DFT results

When YHfTaO6 in P212121 is calculated with hybrid DFT (HSE06), the optical permittivity ε_opt is 4.19, the lowest zone-centre optical mode frequency is 57 cm^-1 and the wavenumber of the highest vibrational mode at the Brillouin zone center with TO–LO splitting is 866 cm^-1.

We ran r2SCAN, against HSE06's band edges on interstitial H in Hf5CO8 in P-3m1 and found that its donor ionization energy is 0.81 eV, its acceptor CTL w.r.t. VBM is 1.55 eV, its distance of the deepest charge transition level from the closer band edge is 0.81 eV and its E_f(H_i⁺, EF = E_VBM) is -0.22 eV.

When a (130)-oriented surface of silver indium zirconium fluoride AgInZrF8 in Cc is calculated with DFT (r2SCAN) (remark: perhaps lowered by a distortion), the surface formation energy is 0.46 J m⁻².

We ran hybrid DFT (HSE06) on the calcium tantalum oxide Ca2Ta2O7 in P2_1 and found that its theoretical lowest direct bandgap is 4.94 eV.